First-principles data

wurtzite AlN with Lu on 33.3% of the cation sites, (0001) film at -2% biaxial strain, one quasi-random Al32Lu16N48 cell, single domain / r2SCAN+rVV10 / clamped-ion piezoelectric constant e33: -0.61 C m⁻² / e33^int: 2.20 C m⁻² / clamped-ion component C33 of the elastic tensor: 393 GPa
wurtzite AlN with Y on 33.3% of the cation sites, (0001) film at -3% biaxial strain, one quasi-random Al32Y16N48 cell, single domain / r2SCAN+rVV10 / clamped-ion piezoelectric constant e33: -0.69 C m⁻² / e33^int: 2.03 C m⁻² / clamped-ion component C33 of the elastic tensor: 390 GPa
In-substituted wurtzite GaN (41.7% cation-site substitution), no applied stress, one SQS realization with cell contents Ga28In20N48, uniformly poled (one domain) / r2SCAN+rVV10 / clamped-ion piezoelectric constant e33: -0.84 C m⁻² / e33^int: 1.86 C m⁻² / clamped-ion component C33 of the elastic tensor: 391 GPa
o-ZrO2 (Pca2₁, polar), (011) film, -2% biaxial strain, single domain, axis 1 = long axis, axis 3 ∥ P (fluorite reference) / r2SCAN+rVV10 / clamped-ion piezoelectric constant e33: 0.68 C m⁻² / e33^int: -2.53 C m⁻² / clamped-ion component C33 of the elastic tensor: 444 GPa
HfO2 (Pca2₁) doped with Ti at 6.25% of the cation sublattice, fully relaxed, one Hf30Ti2O64 special quasirandom structure (SQS), single-domain, x_1 along the long axis and x_3 along P, with P referenced to fluorite / r2SCAN+rVV10 / clamped-ion piezoelectric constant e33: 0.64 C m⁻² / e33^int: -2.19 C m⁻² / clamped-ion component C33 of the elastic tensor: 455 GPa
polar orthorhombic (Pca21) HfO2 with Sr on 6.25% of the cation sites and compensating vacancies on 3.12% of the O sites, (111) film at 0% biaxial strain, one quasi-random Hf30Sr2O62 cell, single domain, axis 1 the long one and 3 along the polarization as counted from fluorite / r2SCAN+rVV10 / clamped-ion piezoelectric constant e33: 0.53 C m⁻² / e33^int: -1.91 C m⁻² / clamped-ion component C33 of the elastic tensor: 426 GPa
polar orthorhombic (Pca21) Hf0.5Zr0.5O2 with Al on 6.25% of the cation sites, compensating vacancies on 1.56% of the O sites and uncompensated vacancies on 3.12% of the O sites, stress-free, one quasi-random Hf15Zr15Al2O61 cell, single domain, axis 1 the long one and 3 along the polarization as counted from fluorite / r2SCAN+rVV10 / clamped-ion piezoelectric constant e33: 0.58 C m⁻² / e33^int: -2.13 C m⁻² / clamped-ion component C33 of the elastic tensor: 431 GPa
w-AlN with 6.25% Hf and 2.08% compensating vacancies on the cation sublattice, film orientation (0001), +2% biaxial strain, single quasi-random Al44Hf3N48 supercell, mono-domain / r2SCAN+rVV10 / clamped-ion piezoelectric constant e33: -0.34 C m⁻² / e33^int: 2.57 C m⁻² / clamped-ion component C33 of the elastic tensor: 419 GPa
Hf0.5Zr0.5O2 (Pca2₁) doped with Ti at 6.25% of the cation sublattice, one Hf15Zr15Ti2O64 quasi-random supercell as a single-domain (001) film, equibiaxial strain of +2%, Voigt axes set with 1 on the long axis and 3 on the polarization vector counted from the fluorite structure / r2SCAN+rVV10 / clamped-ion piezoelectric constant e33: 0.59 C m⁻² / e33^int: -2.85 C m⁻² / clamped-ion component C33 of the elastic tensor: 423 GPa
polar orthorhombic (Pca21) Hf0.5Zr0.5O2 with Ge on 3.12% of the cation sites and Ti on 3.12% of the cation sites, stress-free, one quasi-random Hf15Zr15GeTiO64 cell, single domain, axis 1 the long one and 3 along the polarization as counted from fluorite / r2SCAN+rVV10 / clamped-ion piezoelectric constant e33: 0.62 C m⁻² / e33^int: -2.48 C m⁻² / clamped-ion component C33 of the elastic tensor: 444 GPa
Hf0.25Zr0.75O2 (Pca2₁) doped with Ce at 3.12% of the cation sublattice, fully relaxed, one Zr24Hf7CeO64 special quasirandom structure (SQS), single-domain, x_1 along the long axis and x_3 along P, with P referenced to fluorite / r2SCAN+rVV10 / clamped-ion piezoelectric constant e33: 0.65 C m⁻² / e33^int: -2.33 C m⁻² / clamped-ion component C33 of the elastic tensor: 426 GPa
wurtzite GaN co-doped with Mg (25% of cation sites) and Zr (25% of cation sites), no applied stress, one SQS realization with cell contents Ga24Mg12Zr12N48, uniformly poled (one domain) / r2SCAN+rVV10 / clamped-ion piezoelectric constant e33: -0.72 C m⁻² / e33^int: 3.43 C m⁻² / clamped-ion component C33 of the elastic tensor: 345 GPa
wurtzite Al0.67Sc0.33N co-doped with Si on 8.33% of cation sites and C on 8.33% of anion sites, no applied stress, one SQS realization with cell contents Al28Sc16Si4C4N44, uniformly poled (one domain) / r2SCAN+rVV10 / clamped-ion piezoelectric constant e33: -0.49 C m⁻² / e33^int: 3.27 C m⁻² / clamped-ion component C33 of the elastic tensor: 374 GPa
polar orthorhombic (Pca21) Hf0.5Zr0.5O2 with Ga on 12.5% of the cation sites and compensating vacancies on 3.12% of the O sites, one Hf14Zr14Ga4O62 quasi-random supercell as a single-domain (001) film, equibiaxial strain of -2%, Voigt axes set with 1 on the long axis and 3 on the polarization vector counted from the fluorite structure / r2SCAN+rVV10 / clamped-ion piezoelectric constant e33: 0.49 C m⁻² / e33^int: -1.53 C m⁻² / clamped-ion component C33 of the elastic tensor: 457 GPa
polar orthorhombic (Pca21) HfO2 with Cr on 6.25% of the cation sites and compensating vacancies on 1.56% of the O sites, fully relaxed, one Hf30Cr2O63 special quasirandom structure (SQS), single-domain, x_1 along the long axis and x_3 along P, with P referenced to fluorite / r2SCAN+rVV10 / clamped-ion piezoelectric constant e33: 0.60 C m⁻² / e33^int: -2.06 C m⁻² / clamped-ion component C33 of the elastic tensor: 448 GPa
polar orthorhombic (Pca21) Hf0.5Zr0.5O2 with Sr on 3.12% of the cation sites and compensating vacancies on 1.56% of the O sites, one Zr16Hf15SrO63 quasi-random supercell as a single-domain (111) film, equibiaxial strain of +1%, Voigt axes set with 1 on the long axis and 3 on the polarization vector counted from the fluorite structure / r2SCAN+rVV10 / clamped-ion piezoelectric constant e33: 0.59 C m⁻² / e33^int: -1.96 C m⁻² / clamped-ion component C33 of the elastic tensor: 417 GPa